First-principles data

With r²SCAN+rVV10, we obtain for the reaction Zr-O-H* + SiH3(NiPr2) → Zr-O-SiH3* + HNiPr2 (next cycle's ligand exchange; following O-H* + ZrCl4 → O-ZrCl3* + HCl and then O-ZrCl3* + H2O → O-ZrCl2(OH)* + HCl and then O-ZrCl2(OH)* + H2O → O-ZrCl(OH)2* + HCl and then O-ZrCl(OH)2* + H2O → O-Zr(OH)3* + HCl; the grafted Zr is bonded to one O and one OH of the surface) on α-cristobalite SiO2(101) with 4.9 single silanols per nm² (1.63 nm² cell) a d_Si–O (newly formed bond, final state) of 1.65 Å and a d_H–O (newly formed bond, final state) of 0.97 Å.